DFT results

Ba6MgPbO2 [No. 225] / WC (remark: doubtful) / formation energy referenced to the Pm-3m phases of Ba3MgO and Ba3PbO 24.80 meV per atom